Computed values

Within DFT-r2SCAN, substitutional Cr on the Si site at the C core of the Lomer edge dislocation in carborundum (No. 216) (Burgers vector 1/2⟨110⟩, line along ⟨110⟩, glide plane (001), core structure: 5/7 ring, one defect per 12.3 Å of line) (remark: the crystal between the cell's cores is strongly sheared) is found to have a distance between chromium and its closest atom in the bulk, charge 0 of 1.95 Å, a net charge on the chromium atom from Löwdin population analysis, for the bulk defect with total charge 0 of 1.10 e, a local magnetic moment of Cr in the bulk host, charge state 0 (Hirshfeld partitioning) of 1.93 μB and a defect-induced volume change upon relaxation in the bulk, charge 0 of 2.9 Å³.
Within PBEsol ΔSCF on r²SCAN+rVV10 geometries, a Hf atom (in C12H28HfO4; bonded to 4 O, and to O of the surface) of reacted Hf(OiPr)4 (split into C9H21HfO3 (on O) and C3H7O (on Si)) on a-SiO<sub>2</sub> with OH coverage of 4.1 nm⁻² (coverage 0.34 per nm²) (remark: its lab check passed, but had no case like this; one small patch, and a learned potential made the glass; the surface is metastable, as it has a lower form; its calibration, in a metal, may not carry over; other products may be lower; less sure for a transition metal in a compound) is found to have a Hf 4f7/2 binding energy (referenced to the vacuum level of the adsorbate-free surface, calibrated to one measured line) of 20.94 eV.
Within rev-vdW-DF2//r²SCAN+rVV10, the etch step (*Si)2(*SiBr)SiBr + HF(g) → (*Si)2SiBrF + *SiHBr (HF breaking the Si-Si dimer bond) on Si(100)(2×1) with two Br atoms per dimer (one on each Si) (1.18 nm² cell) (remark: r2SCAN+rVV10 missed its lab check on barriers) is found to have an energy barrier from the adsorbed reactants to the transition state of 1.83 eV, a transition-state energy minus the sum of the isolated reactant energies of 1.65 eV, a reverse barrier height of 1.81 eV and a largest energy rise from any state to a later one on the reaction profile (overall barrier) of 1.83 eV.
Within PBEsol on HSE06 geometries, the complex formed by a carbon dopant on an oxygen site and an yttrium dopant on a hafnium site in hafnium zirconate (No. 7) (polar orthorhombic phase, Hf and Zr in alternate (001) planes, charge 0, spin 1/2, on the O site with 2 Hf and 2 Zr at a mean 2.19 Å, about C1 symmetry, nucleus: C with 1 O at 1.43 Å, 2 Zr at 2.22 to 2.25 Å, 1 Hf at 2.41 Å and 1 Y at 2.61 Å, part of the defect and with the most spin) (remark: this charge is never the stable one) is found to have an isotropic HFCC for ¹³C of 45.6 MHz, a ¹³C anisotropic hyperfine parameter b (A∥ = a + 2b) of 56.7 MHz and an atomic spin population (Voronoi partitioning) of 0.596 electrons.
Fe on La's site in hexagonal La2O3 (P-3m1) (net spin 5 μB at charge 0 and 4 μB at charge -1) was studied in DD-r²SCAN, where its generalised configuration coordinate offset ΔQ between the 0 and -1 charge states equals 5.09 amu^½ Å and its peak atomic displacement for the 0/-1 charge-state pair equals 0.78 Å.
Within RPBE//rev-vdW-DF2, chd* → cyclo[CH<sub>2</sub>CHCHCHCHCH]* + H* over molybdenum (110) precovered with 3.6 N(CH<sub>3</sub>)<sub>2</sub> adsorbates per nm² (1.12 nm² cell, chd: 1,3-cyclohexadiene) (remark: the layer rearranges into a higher form than its reference, and a lower one may exist; any barrier to entering the layer is left out) is found to have an E<sub>TS</sub> relative to the gas-phase reactant of 1.65 eV.
Within r²SCAN+rVV10, the etch step H(g) → H (on the site's own Ge), with the surface's Ge-Ge parted (the first reaction of H• near the Ge-Ge back bond of (*Ge)(*GeF)GeF2; once the site has reacted with 1 F2) on Ge(110) with one F bonded to every outermost Ge atom (1.36 nm² cell) (remark: not checked against measurements) is found to have a reaction energy relative to the separated reactants of -1.54 eV.
Within DFT-r2SCAN, P-site O at a perfect (undissociated) screw dislocation in indium(III) phosphide (No. 216) (Burgers vector 1/2⟨110⟩, line along ⟨110⟩, core structure: glide set, reconstructed with a double period, one defect per 16.7 Å of line) is found to have a distance between oxygen and its closest atom in the bulk, charge +1 of 2.35 Å and a net charge on the oxygen atom from Löwdin population analysis, for the bulk defect with total charge +1 of -0.72 e.
An O atom (bonded to 3 In and 1 Zn; 3.00 Å from the defect) at an O vacancy (charge +2; the missing O was bonded to 1 In and 2 Zn; nearest metals Zn at 2.0 Å, Zn at 2.1 Å, In at 2.3 Å, Zn at 3.2 Å and In at 3.6 Å) in amorphous oxide of In and Zn in the atomic ratio 5:1 was studied in LAK on r²SCAN geometries (remark: such values missed their lab check; a learned potential made the glass), where its ¹⁷O C_Q equals 2.00 MHz.
Within TASK on r²SCAN geometries, wurtzite CdSe (P63mc) with Br on 2.78% of the Se sites (4.9×10²⁰ cm⁻³) (periodic array of neutral dopants, at the undoped r2SCAN+rVV10 lattice, no spin-orbit coupling) (remark: not checked against measurements) is found to have a number of free electrons donated by each dopant atom of 1.
Within PBEsol on rescaled r²SCAN geometries, a free-standing 0.8 nm thick (11-20) film of Ni2Al3 (P-3m1) (4 atomic layers) (remark: not checked against measurements) is found to have a formation energy per atom relative to the parent bulk crystal at 0 K of 0.394 eV atom⁻¹ and an excess energy normalized by the nominal surface area at 0 K of 1.87 J m⁻².
Sn at the Ir Σ3 (112)[1-10] symmetric tilt GB (fcc) (substituting on the most open Ir site, one solute atom per 0.72 nm²) was studied in DFT-r2SCAN (remark: this method missed its lab check), where its segregation energy from substitutional solution in bulk iridium (negative when the solute is bound) equals -0.56 eV.
Within r²SCAN with half a core hole, an O atom (neighbours Zn at 2.08 Å (which has 4 O), In at 2.08 Å (5 O), In at 2.12 Å (4 O), Ga at 2.12 Å (5 O)) in amorphous InGaZnO4 of low density (4.75 g/cm³) (defect-free, quenched sample 6, 1 eV broadening, energy scale calibrated to ZnO's measured peak) (remark: not checked against measurements; a learned potential made the glass) is found to have an O K-edge XAS peak cross-section (1st of 3 peaks) of 0.99 Mb, an oxygen K-edge photoabsorption cross section at peak 2 of 3 of 0.92 Mb and an O K-edge NEXAFS cross section at the 3rd of 3 maxima of 0.43 Mb.
Within DD-PBE0 on HSE06 geometries, the complex formed by a manganese dopant on a gallium site and a vacant gallium site in wurtzite gallium(III) nitride (charge -2, spin 3/2, about Cs symmetry, nucleus: Ga with 4 N at 1.94 to 1.96 Å, 3.18 Å from the atom with the most spin) (remark: may be spin-contaminated; the isotropic part lacks core polarization) is found to have a ⁶⁹Ga isotropic hyperfine coupling of 15.3 MHz and a b(⁶⁹Ga) (axial hf term, A∥ = a + 2b) of 0.62 MHz.
Sn in place of one Si atom 0.4 Å below the Sc-terminated ScSi(010) surface (axes c < a < b) was studied in BEEF-vdW on rescaled rev-vdW-DF2 geometries (remark: the same calculation in rev-vdW-DF2 missed its lab check on pure metals; reference state: run without spin, though it may be magnetic), where its segregation energy relative to the equivalent site 5.4 Å below the surface (negative if this site is favored) equals -0.64 eV.
Within optB86b-vdW on r²SCAN geometries, interstitial Cd in Ni3Si (Pm-3m) (remark: not checked against measurements; it pushes an atom of Ni off its site) is found to have a solution energy of Cd relative to bulk Cd of 4.81 eV.